DFT results

formula & space group & case & theory & remark & isotropic ³¹P hyperfine coupling constant [MHz] & ³¹P dipolar HFC A_dip (A∥ = A_iso + 2A_dip) [MHz] \\
\hline
3C-gallium phosphide & - & N dopant on a P site complexed with an O dopant on a P site, charge 0, spin 1/2, about Cs symmetry, nucleus: P with 4 Ga at 2.35 to 2.43 Å, 2.43 Å from the atom with the most spin, mean of 2 alike & DD-PBE0 on HSE06 geometries & the isotropic part lacks core polarization & 132 & 20.7 \\
zinc-blende indium phosphide & F-43m, no. 216 & As dopant on an In site, charge +1, spin 1/2, about Td symmetry, nucleus: P with 1 As at 2.47 Å and 3 In at 2.60 Å, with the most spin, mean of 4 alike & r2SCAN on HSE06 geometries & the isotropic part lacks core polarization & 245 & 53.8 \\